TlKTeSe₄ (space group Cm); r²SCAN+rVV10 shifted to the HSE06 gap; refractive index n at 589 nm for polarisation normal to (100) 3.16; refractive index along the b axis at 589 nm 3.83; index of refraction for c-polarized light (589 nm) 4.49
Mg2NiRhGe2 (space group Ibam); DFT (r2SCAN); interband contribution to ε2 at 3 eV 8.6; interband contribution to ε2 at 5 eV 7.9
CsNaSn2Br6 (space group R3); r²SCAN+rVV10; mean Bader basin volume V_Bader of Cs 42.1 Å³; mean Bader basin volume V_Bader of Na 10.3 Å³; mean Bader basin volume V_Bader of Sn 24.5 Å³; mean Bader basin volume V_Bader of Br 42.7 Å³
CsSbP₂S₇ (space group C2); r²SCAN+rVV10 shifted to the HSE06 gap; direct absorption edge (α = 1 μm⁻¹) 2.93 eV; computed absorption onset energy minus bandgap 0.16 eV; direct absorption edge (α = 10 μm⁻¹) 3.02 eV; absorption coefficient at 589 nm from direct transitions 0.00 per μm; theoretical maximum power conversion efficiency of a 0.5 μm thick solar cell from direct absorption 5.1 %
KOsOBr4 (space group C2/m); r²SCAN+rVV10; computed smallest valence-to-conduction band separation at the same k-point 0.23 eV
MoNiPt6 (space group P4/mmm); DFT (r2SCAN); enthalpy of formation -0.21 eV/atom
C₄H₁₂N₆NiS₂ (space group P2₁/c); r²SCAN+rVV10; ΔE_hull 178 meV atom⁻¹; cohesive energy per atom 4.07 eV/atom; calculated density 1.94 g cm⁻³
NiFrP₃O₉ (space group R32); r²SCAN+U; net magnetization 0.00 μB/atom
Pt₇Co (space group Fm-3m); DFT (r2SCAN); reflectance at a wavelength of 450 nm 69 %; reflectance at a wavelength of 550 nm 73 %; reflectance at a wavelength of 633 nm 75 %; reflectance at a wavelength of 650 nm 76 %
Y3Zr2NbN6 (space group C2/m); DFT (r2SCAN); plasma frequency 4.75 eV; vF,rms 5.83 ×10⁵ m/s; bulk resistivity × electron mean free path 13.4 ×10⁻¹⁶ Ω m²; ωp,min 4.32 eV; ωp,max 5.09 eV; ρλ along the most favorable axis 12.2 ×10⁻¹⁶ Ω m²
Al₂Ba₃ (space group Cmmm); DFT (r2SCAN); spectral width of the indefinite-permittivity range 0.00 eV; mean ε2 over 800–2500 nm (interband only, no Drude term) 23
Pt₃Rh₄Mo₂ (space group C2/m); DFT (r2SCAN); (ρλ)_max (worst transport axis) 14.7 ×10⁻¹⁶ Ω m²